A self-trapped electron in CuAu-ordered Ga2SbAs (space group P-4m2) was studied in r2SCAN+rVV10 (remark: no self-trapped carrier was found), where its self-trapping energy EST equals 0.00 eV.

Within r²SCAN, PtSi3P2(014) (space group P1) (top layer PtSi3P2, then PtSi3P2) is found to have an E_vac − EF of 4.90 eV.

In_i migration in In8As7P (space group F-43m) (ion charge: 3, path: the easiest) was studied in HSE06 on a learned potential's paths, where its Em equals 0.93 eV.

The (010) surface of Ba5Mo2N7 (space group P-1) (ending in Ba over N, from the bulk band edges) was studied in r²SCAN (remark: The ionisation energy lies outside the usual range, so it may be wrong), where its ionization energy equals 1.54 eV.

Within r2SCAN+rVV10, CdI2-type hafnium disulfide(0001) (top layer S, then Hf, from the bulk band edges) is found to have an EA of 5.20 eV.

Within DD-RSH-CAM, the Ti_Y defect in YAG (YAG) is found to have a zero-phonon line for electron capture in charge state +1 of 4.98 eV, a lattice relaxation energy for electron capture by the +1 charge state of 1.24 eV, a ⟨ħω⟩ (e⁻ capture, initial q = +1) of 78 meV, a lower-bound Huang-Rhys factor for capture of an electron by the defect with charge +1 of 16.0, a classical barrier height Eb for radiationless electron capture at defect charge +1 of 2.80 eV and an Eem (radiative e⁻ capture, initial charge +1) of 3.73 eV.

Within r2SCAN with HSE06 band edges, the Zn_Hg defect in ZnHg2S3 (space group Cmc2_1) (at the allowed chemical potentials that minimize its formation energy) is found to have a formation energy ΔEf with the Fermi level at the center of the bandgap of 0.04 eV.

The N_O defect in VCa2O4Cl (space group Pbcm) (Wyckoff position 8e at (0.46, 0.23, 0.62)) was studied in r2SCAN with HSE06 band edges, where its FWHM at room temperature of the luminescence from electron capture by a centre of charge 0 equals 0.72 eV.

Within r2SCAN+rVV10, a statistically disordered mixed crystal of GeS0.625Se0.375 (space group Pnma) is found to have an enthalpy of mixing of 4.5 meV atom⁻¹, an enthalpic interaction parameter of 0.039 eV per shared site, a density of 4.59 g/cm³ and an excess volume relative to Vegard's law of 0.6 %.

A nearest-neighbor Mg_Si–Al_Si pair in α-quartz silica was studied in PBE0 (remark: Al_Si–Mg_Si(-3) may not be converged), where its binding energy Eb for Al_Si^- + Mg_Si^2- ⇌ (Al_Si-Mg_Si)^3- (isolated defects minus complex) equals -2.19 eV.

The In_La defect in InLaSrO4 (space group Pca2_1) was studied in r2SCAN with HSE06 band edges, where its (+/0) donor level above the valence band equals 0.63 eV, its (+/0) donor level below the conduction band equals 3.68 eV, its (0/2-) transition level above the valence band equals 3.33 eV and its (0/2-) transition level below the conduction band equals 0.98 eV.

Within r²SCAN, Cr in dilute solid solution in tetragonal tungsten disilicide (space group I4/mmm) (remark: it replaces W; with a chemical potential of -0.94 eV for the replaced atom) is found to have an impurity solution energy relative to its pure element of -0.53 eV.

Within r²SCAN, ZrAg2F6(001) (space group P4_2/mnm) (top layer Ag, then 2 F) is found to have a scalar surface stress ½ Tr f (positive if tensile) of 0.1 N/m.

barium trisulfide (space group P2_12_12) was studied in r2SCAN+rVV10, where its E_form equals -1.26 eV per atom.

O vacancy (V_O) diffusion in bixbyite scandium oxide (charge state +2) was studied in r²SCAN (remark: not checked against measurements), where its migration energy for a next-nearest-neighbour jump of 2.74 Å equals 1.18 eV.

Within r²SCAN, SnIrY(001) (space group Pnma) (top layer Y, then Ir) is found to have an E_vac − EF of 3.35 eV.

HfMg2O4 (space group C2/m) was studied in r2SCAN with HSE06 band edges (remark: only lower bounds), where its p-type Fermi-level pinning energy relative to the valence band maximum equals 1.74 eV and its EC − EF at the n-type dopability limit equals -0.14 eV.

Ba in dilute solid solution in beta-tin (space group I4_1/amd) was studied in r²SCAN (remark: it replaces Sn), where its impurity solution energy relative to its pure element equals -1.30 eV, its ΔV equals 30.2 Å³ per solute atom and its strongest impurity–vacancy binding energy (vacancy on a neighbouring site) equals 0.90 eV.

Within r²SCAN, Ni in dilute solid solution in ZnCu2Zr (space group Fm-3m) (remark: it replaces Cu) is found to have a heat of solution ΔH_sol at the solubility limit of 0.23 eV and a ΔV of -1.3 Å³ per solute atom.

Within HSE, the (001) facet of walstromite (Ca2BaSi3O9) (top layer O, then 2 O, from the bulk band edges) is found to have an EA of 0.12 eV.

Within r2SCAN with HSE06 band edges, the Cr_i defect in diamond cubic silicon is found to have a (+/0) donor level above the valence band of 1.01 eV and a (+/0) donor level below the conduction band of 0.13 eV. In experiments on Si (Fd-3m), the defect level above the valence band is 0.95 eV (for Cr, donor (0/+), interstitial) and the defect level below the conduction band is 0.222 eV (single crystal, for Cr, donor, interstitial Cr, (0/+), EPR and Hall).

Within r2SCAN with HSE06 band edges, the Ti_W defect in Ti3WP6O24 (space group R3) is found to have an unpaired electron count at charge -1 of 1 and an unpaired electron count at charge -2 of 0.00.

Within r2SCAN+rVV10, stannite-type HgCu2GeTe4 is found to have an E_form of -0.12 eV per atom.

Within r²SCAN, the (100) surface of Gd2RuB6 (space group Pbam) (ending in B over B (out of GdB) and B) is found to have an E_vac − EF of 4.66 eV.